{"compound": "zincblende CSi", "system": "S interstitial migration, path: the lowest for long-range travel, charge +2", "method": "r²SCAN", "remark": "a rival form or path lies close; not checked against measurements", "diffusion barrier at -1.5% volume change under isotropic (hydrostatic) strain [eV]": 2.426, "diffusion barrier at +1.5% volume change under isotropic (hydrostatic) strain [eV]": 2.543, "lowest migration barrier over all orientations under -2% biaxial strain in the (001) plane [eV]": 2.210, "lowest migration barrier over all orientations under +2% biaxial strain in the (001) plane [eV]": 2.399, "E_m under [110] uniaxial stress at -1% strain (most favourable orientation) [eV]": 2.464, "E_m under [110] uniaxial stress at +1% strain (most favourable orientation) [eV]": 2.497}
{"compound": "otherwise uncovered (110) surface of AlAs", "system": "reaction Al(CH3)2* → AlCH3* + CH3* (decomposition of an adsorbed fragment; the group's CH3 moves to a surface Al atom that is bonded to its site, and its Al atom bonds to a surface As atom that is two bonds from its site) at two bonded surface atoms (Al-CH3 and As-Al(CH3)2), in-plane supercell area 1.36 nm²", "method": "r2SCAN+rVV10", "remark": "the surface rearranged as it relaxed", "Bader charge of reacting As (TS) [e]": -1.96, "Bader charge of reacting C (TS) [e]": -0.76}
{"compound": "a-Al2O3/a-InGa3Zn2O8 stack", "system": "O atom (bonded to 1 O at 1.46 Å and 2 Al at 1.87 to 1.90 Å; bonded to the added O; 3.4 Å into the amorphous Al2O3 from the interface) at interstitial O (charge 0; 2.9 Å into the amorphous Al2O3 from the interface) in a stack", "method": "HSE06 ΔSCF", "remark": "atoms' shifts narrowly missed their lab check; one small model of the interface; includes a wider rearrangement of the stack", "O 1s CLS vs. the same atom with the defect absent [eV]": 2.68}
{"compound": "NTa", "space_group": "#189", "system": "Ta-site Zr (Zr_Ta), lowest of the nonequivalent sites, elemental-reference or zero-vacancy-energy bounds for the rich limits, equilibrium with other compounds disregarded", "method": "r²SCAN", "remark": "not checked against measurements; may not be converged with the cell's size", "dissolution energy of Zr from bulk Zr (Ta-rich) [eV]": -1.45, "dissolution energy of Zr from bulk Zr (N-rich) [eV]": -4.15}
{"compound": "monoclinic HfO2", "space_group": "P21/c", "system": "La on Hf's site next to N on O's site, charge -1, spin 1/2, on the O site with 4 Hf at a mean 2.20 Å, about C1 symmetry", "method": "DD-PBE0 on HSE06 geometries", "remark": "this charge is never the stable one", "summed spin population Σρ(Hf) [electrons]": -0.01, "summed spin population Σρ(La) [electrons]": 0.05, "summed spin population Σρ(N) [electrons]": 0.80, "summed spin population Σρ(O) [electrons]": 0.15}
{"compound": "ordered In0.25Al0.75P", "space_group": "#215", "system": "In-site Ir (Ir_In), ordered compound, μ_i set to the pure elements", "method": "HSE06", "remark": "a hybrid suits this metal reservoir poorly; not checked against measurements", "formation energy E_f of the defect with charge -2 for a Fermi level at the top of the valence band [eV]": 5.67}
{"compound": "gaseous VO2Br", "system": "name: bromodioxovanadium", "method": "G0W0@ωB97X-D3(BJ)//ωB97X-D3(BJ)", "remark": "not checked against measurements", "IE of occupied level 7, numbered from the top with degenerate levels merged [eV]": 14.1, "IE of occupied level 8, numbered from the top with degenerate levels merged [eV]": 14.5, "IE of occupied level 9, numbered from the top with degenerate levels merged [eV]": 14.9, "IE of occupied level 10, numbered from the top with degenerate levels merged [eV]": 24.2, "IE of occupied level 11, numbered from the top with degenerate levels merged [eV]": 28.9}
{"compound": "amorphous InZnO_x (In/Zn = 2/1)", "system": "O atom (bonded to 3 In and 1 Zn; 2.67 Å from the defect) at interstitial H (charge -1; as H on metal; nearest metals In at 1.8 Å, Zn at 2.2 Å, Zn at 2.5 Å, In at 2.7 Å and In at 3.0 Å)", "method": "HSE06 on r2SCAN geometries", "remark": "such values missed their lab check; a learned potential made the glass; usually not the lowest form at this charge; includes a lasting rearrangement of the glass", "¹⁷O NMR quadrupolar coupling parameter C_Q [MHz]": 2.72}